Simulation summary

r2SCAN+D3(BJ) gives the (100) facet of monoclinic Cl1 H1 K2 O1 (No. 11) (12.1-Å-thick slab) a surface energy γ of 0.31 J/m².

HSE06 predicts that the (110) facet of monoclinic O8 Pb2 Ti3 (No. 12) (5.3-Å-thick slab) has a surface energy γ of 0.65 J/m².

HISS gives the (10-10) facet of hexagonal Co1 Ge1 Mn1 (No. 194) (7.0-Å-thick slab) (remark: doubtful: it includes the strain energy of another functional's geometry) a surface energy γ of 1.18 J/m².

MACE-MPA-0 (machine-learned potential) predicts that the (100) facet of orthorhombic Co2 Ga5 Sr1 (No. 71) (7.9-Å-thick slab) has a surface energy γ of 0.99 J/m².

SevenNet-0 (machine-learned potential) predicts that the (110) facet of monoclinic Ag1 Bi2 F8 (No. 12) (7.0-Å-thick slab) has a surface energy γ of 0.19 J/m².

r2SCAN predicts that the (100) facet of tetragonal Br1 Cl5 Pt1 Tl2 (No. 107) (10.4-Å-thick slab) has a surface energy γ of 0.12 J/m².

r2SCAN predicts that the (11-20) facet of trigonal Ag4 Au1 In1 (No. 156) (5.9-Å-thick slab) has a surface energy γ of 0.79 J/m².

vdW-DF-C09 predicts that the (100) facet of tetragonal Au1 Mg6 Zn1 (No. 139) (4.6-Å-thick slab) (remark: doubtful: it includes the strain energy of another functional's geometry) has a surface energy γ of 1.08 J/m².

r2SCAN predicts that the (11-20) facet of hexagonal scandium antimonide (No. 194) (10.2-Å-thick slab) has a surface energy γ of 1.11 J/m².

WC predicts that the (110) surface of Heusler ScPd2In (Fm-3m) (9.2 Å film) (remark: doubtful: it includes the strain energy of another functional's geometry) has a surface energy γ of 1.39 J/m².

LDA predicts that the (100) facet of TlSe-type In0.5Ga0.5Se (8.1-Å-thick slab) has a surface energy γ of 0.23 J/m².

HSE06 predicts that the (10-10) facet of hexagonal Co2 Pd1 (No. 189) (7.8-Å-thick slab) (remark: doubtful: it includes the strain energy of another functional's geometry) has a surface energy γ of 1.34 J/m².

vdW-DF-cx predicts that the (100) facet of TiAl3-type VPt3 (7.7-Å-thick slab) (remark: doubtful: it includes the strain energy of another functional's geometry) has a surface energy γ of 2.89 J/m².

HSE06 predicts that the (110) surface of Hf2FeCu (Fm-3m) (4.5 Å film) (remark: doubtful: it includes the strain energy of another functional's geometry) has a surface energy γ of 1.87 J/m².

optB88-vdW gives the (11-20) facet of trigonal As1 In4 P1 Sb2 (No. 156) (11.0-Å-thick slab) (remark: doubtful: it includes the strain energy of another functional's geometry) a surface energy γ of 0.42 J/m².

r2SCAN+rVV10 gives the (10-11) facet of rhombohedral Ga8 Ni6 Zn1 (No. 148) (11.1-Å-thick slab) (remark: doubtful: it includes the strain energy of another functional's geometry) a surface energy γ of 1.99 J/m².

r2SCAN gives the (110) surface of Pb4SnSeTe4 (I4mm) (9.5 Å film) a surface energy γ of 0.19 J/m².

r2SCAN gives the (001) facet of orthorhombic In1 Pt4 (No. 74) (20.8-Å-thick slab) a surface energy γ of 1.72 J/m².

PET-OMat-S (machine-learned potential) gives the (010) facet of orthorhombic Bi1 Mn1 O4 (No. 65) (6.7-Å-thick slab) a surface energy γ of 0.67 J/m².

MS0 gives the (100) facet of tetragonal Si1 Ta1 V1 (No. 129) (5.3-Å-thick slab) (remark: doubtful: it includes the strain energy of another functional's geometry) a surface energy γ of 2.94 J/m².

r2SCAN gives the (110) facet of cubic Fe1 Rh1 Ta1 Zn1 (No. 216) (10.6-Å-thick slab) a surface energy γ of 2.19 J/m².

MACE-MPA-0 (machine-learned potential) gives the (100) facet of orthorhombic Cd3 Hg2 Se1 Te4 (No. 44) (4.6-Å-thick slab) a surface energy γ of 0.11 J/m².

LDA predicts that the (100) facet of orthorhombic Ga1 Ti3 Zn2 (No. 65) (5.9-Å-thick slab) (remark: doubtful: it includes the strain energy of another functional's geometry) has a surface energy γ of 2.03 J/m².

optB86b-vdW gives the (010) facet of orthorhombic Co2 La1 Y1 (No. 38) (8.0-Å-thick slab) (remark: doubtful: it includes the strain energy of another functional's geometry) a surface energy γ of 1.41 J/m².